Crystal & Space group & System & Functional & Remark & Result \\
\hline
AgLa$_{5}$Pb$_{3}$ & #193 & +2.4% biaxial strain in the (10-10) plane, other dimensions held & DFT-r2SCAN & doubtful & average DOS within approximately ±0.4 eV of the Fermi level 0.861 states/eV per atom \\
HfO$_{8}$V$_{3}$ & #65 & - & LAK & - & average DOS within approximately ±0.4 eV of the Fermi level 0.392 states/eV per atom; spin polarisation near the Fermi level 99.99 %; maximum spin magnetic moment on a single atom 1.141 μ_B \\
CaCuO$_{3}$Sn & #99 & - & rev-vdW-DF2 & - & average DOS within approximately ±0.4 eV of the Fermi level 0.288 states/eV per atom \\
Al$_{3}$As$_{8}$V$_{3}$ & #174 & - & SCAN & - & average DOS within approximately ±0.4 eV of the Fermi level 0.379 states/eV per atom \\